Computed values

[TASK] an O vacancy with added H near the interface of amorphous HfO2 on amorphous InGaZn4O7, 1.8 Å into the amorphous InGaZn4O7 from interface 1 (remark: one site in one model; a metastable level in HSE06; the glass itself may hold the carrier; the passivant doesn't stay bonded at the defect; includes a wider rearrangement of the stack; the same calculation in HSE06 missed its lab check): E(+3/+2) − EV, with EV of amorphous InGaZn₄O₇ = 2.17 eV, E(+2/+1) − EV, with EV of amorphous InGaZn₄O₇ = 1.93 eV